Simulation summary

In3GaAs2Sb2 (space group R3m), -1% strain applied along the [11-20] axis by GGA-PBE => total energy per atom referenced to zero strain 0.563 meV atom⁻¹, tension-positive uniaxial stress -0.600 GPa
GdCo5 (space group P6/mmm), -3% strain applied along the [0001] axis by SevenNet-0 (machine-learned potential) => total energy per atom referenced to zero strain 6.221 meV atom⁻¹, tension-positive uniaxial stress -4.638 GPa
naquite (FeSi), biaxially strained by +2% in the (111) plane by r2SCAN meta-GGA => total energy per atom referenced to zero strain 13.54 meV atom⁻¹, mean in-plane stress σ∥ (positive = tensile) 9.918 GPa
HfZrTi2Se8 (space group Pmm2), +5.4% shear strain between [100] and [010] by GFN1-xTB (tight binding) (remark: doubtful: it relaxed to a cell whose proportions differ from the given one's by over 8%) => total energy per atom referenced to zero strain 4.720 meV atom⁻¹, shear component of the stress tensor 1.186 GPa
perovskite BaSnO3, -0.5% strain applied along the [001] axis by r2SCAN meta-GGA => total energy per atom referenced to zero strain 0.332 meV atom⁻¹, tension-positive uniaxial stress -1.283 GPa
ZnSnO3 (space group R32), biaxially strained by -3.6% in the (0001) plane by rigid-ion Morse (force field) => total energy per atom referenced to zero strain 30.75 meV atom⁻¹, mean in-plane stress σ∥ (positive = tensile) -12.93 GPa
RuCoNiSi6 (space group P3m1), +1.5% biaxial strain in the (0001) plane, other dimensions held by DFT-LDA (remark: doubtful) => total energy per atom referenced to zero strain 6.912 meV atom⁻¹, mean in-plane stress σ∥ (positive = tensile) 5.710 GPa
Au5Sn (space group R32), biaxially strained by +1.5% in the (0001) plane by PET-OMat-S (machine-learned potential) => total energy per atom referenced to zero strain 1.944 meV atom⁻¹, mean in-plane stress σ∥ (positive = tensile) 1.032 GPa
CaHfNi4Si4 (space group C2/m), +2% strain applied along the [100] axis by PET-OMat-S (machine-learned potential) => total energy per atom referenced to zero strain 2.668 meV atom⁻¹, tension-positive uniaxial stress 2.961 GPa
NbAs (space group I41md), +1.5% strain applied along the [100] axis by GGA-PBEsol => total energy per atom referenced to zero strain 2.337 meV atom⁻¹, tension-positive uniaxial stress 2.860 GPa
ZnCu2 (space group I4/mmm), biaxially strained by -1% in the (001) plane by PET-MAD-S 1.6 (machine-learned potential) => total energy per atom referenced to zero strain 0.306 meV atom⁻¹, mean in-plane stress σ∥ (positive = tensile) -0.362 GPa
GeSSe, sheet, +2.4% uniaxial strain in its plane, at right angles to a shortest lattice vector by DFT-LDA => total energy per atom referenced to zero strain 2.732 meV atom⁻¹, uniaxial stress (tension positive) 1.479 N/m
BaAl2B2O7 (space group R32), biaxially strained by -3% in the (0001) plane by GGA-PBEsol => total energy per atom referenced to zero strain 12.82 meV atom⁻¹, mean in-plane stress σ∥ (positive = tensile) -4.294 GPa
MgAg6Cl8 (space group Fm-3m), biaxially strained by -1.6% in the (110) plane by GFN1-xTB (tight binding) => total energy per atom referenced to zero strain 2.044 meV atom⁻¹, mean in-plane stress σ∥ (positive = tensile) -0.925 GPa
Hf4Zr3Mn (space group Pmm2), applied [001]–[010] shear of +2.25% by MACE-MPA-0 (machine-learned potential) => total energy per atom referenced to zero strain 0.773 meV atom⁻¹, shear component of the stress tensor 0.501 GPa
In3Ga2AlP6 (space group P3m1), biaxially strained by -2.4% in the (0001) plane by PET-MAD-S 1.6+D3(BJ) (machine-learned potential) => total energy per atom referenced to zero strain 13.54 meV atom⁻¹, mean in-plane stress σ∥ (positive = tensile) -4.097 GPa
Ge2Si3 (space group C2/m), biaxially strained by +2.4% in the (001) plane by GGA-PBEsol (remark: doubtful) => total energy per atom referenced to zero strain 11.76 meV atom⁻¹
CaZnO2 (space group P3m1), (0001) biaxial strain, ε∥ = +2%, ε⊥ = 0 by GGA-PBEsol => total energy per atom referenced to zero strain 8.997 meV atom⁻¹, mean in-plane stress σ∥ (positive = tensile) 6.360 GPa
B3PAs2 (space group Imm2), biaxially strained by +0.8% in the (100) plane by PBEsol+D3(BJ) => total energy per atom referenced to zero strain 1.869 meV atom⁻¹, mean in-plane stress σ∥ (positive = tensile) 3.067 GPa
YCrO3 (space group Pnma), +2% biaxial strain in the (100) plane by MACE-MPA-0+D3(BJ) (machine-learned potential) (remark: not the ground state) => total energy per atom referenced to zero strain 8.010 meV atom⁻¹, mean in-plane stress σ∥ (positive = tensile) 5.593 GPa
TaNbN2 (space group Imm2), +0.8% biaxial strain in the (001) plane by PET-OMat-S (machine-learned potential) => total energy per atom referenced to zero strain 3.234 meV atom⁻¹, mean in-plane stress σ∥ (positive = tensile) 5.788 GPa
SrAl4 (space group I4/mmm), +3% strain applied along the [001] axis by revPBE+D3(BJ) => total energy per atom referenced to zero strain 6.868 meV atom⁻¹, tension-positive uniaxial stress 3.261 GPa
hexagonal TaSi2, -3% strain applied along the [1-100] axis by PET-OMAD-S (machine-learned potential) => total energy per atom referenced to zero strain 13.21 meV atom⁻¹, tension-positive uniaxial stress -10.25 GPa
Si7Ge3Sn4 (space group R3m), biaxially strained by +2% in the (10-10) plane by PET-OMAD-S (machine-learned potential) => total energy per atom referenced to zero strain 6.754 meV atom⁻¹, mean in-plane stress σ∥ (positive = tensile) 2.205 GPa
NiAs-type FeTe, +1% strain applied along the [0001] axis by MACE-MPA-0 (machine-learned potential) => total energy per atom referenced to zero strain 0.590 meV atom⁻¹, tension-positive uniaxial stress 1.011 GPa
LiSrTiH6 (space group F-43m), -2% uniaxial strain along [111] by PET-OMat-S+D3(BJ) (machine-learned potential) => total energy per atom referenced to zero strain 0.883 meV atom⁻¹, tension-positive uniaxial stress -1.138 GPa
Sc3Al2N5 (space group R-3m), biaxially strained by +1% in the (11-20) plane by GGA-PBE => total energy per atom referenced to zero strain 3.007 meV atom⁻¹, mean in-plane stress σ∥ (positive = tensile) 4.775 GPa
InGaSeTe (space group Fmmm), biaxially strained by +2.25% in the (001) plane by r2SCAN meta-GGA => total energy per atom referenced to zero strain 4.835 meV atom⁻¹, mean in-plane stress σ∥ (positive = tensile) 1.206 GPa
Pb3CdSn2Te6 (space group Amm2), (100) biaxial strain, ε∥ = -3%, ε⊥ = 0 by GGA-PBE => total energy per atom referenced to zero strain 24.78 meV atom⁻¹, mean in-plane stress σ∥ (positive = tensile) -4.104 GPa
Y6ScInN8 (space group C2/m), +2.25% strain applied along the [001] axis by PET-OMat-S (machine-learned potential) => total energy per atom referenced to zero strain 5.376 meV atom⁻¹, tension-positive uniaxial stress 5.390 GPa
Y2InGaO6 (space group P-6m2), (10-10) biaxial strain, ε∥ = +1%, ε⊥ = 0 by SevenNet-0 (machine-learned potential) => total energy per atom referenced to zero strain 2.748 meV atom⁻¹, mean in-plane stress σ∥ (positive = tensile) 3.137 GPa
Ti5Nb5Ge6 (space group Amm2), +3.6% uniaxial strain along [100] by CHGNet 0.3.0 (machine-learned potential) => total energy per atom referenced to zero strain 8.013 meV atom⁻¹, tension-positive uniaxial stress 3.984 GPa